Calculated properties

amorphous InGaZnO4, In atom (bonded to 6 O; 3.70 Å from the defect) at an O vacancy (charge +2; the missing O was bonded to 3 In and 1 Zn; nearest metals In at 2.1 Å, Zn at 2.2 Å, In at 2.4 Å, In at 2.9 Å and Ga at 3.0 Å) by LAK on r2SCAN geometries (remark: such values missed their lab check, which had only other elements; a learned potential made the glass) => ¹¹⁵In NMR quadrupolar coupling parameter C_Q 177 MHz